Crystal  Symmetry  Method  Result
lanthanum manganese oxide  C2/c, #15  r2SCAN+U  mean La Bader volume 17.6 Å^3; mean Mn Bader volume 7.4 Å^3; mean O Bader volume 11.8 Å^3
V3Mo2Mn  Cmmm  r2SCAN meta-GGA  mean V Bader volume 11.0 Å^3; mean Mo Bader volume 17.9 Å^3; mean Mn Bader volume 14.8 Å^3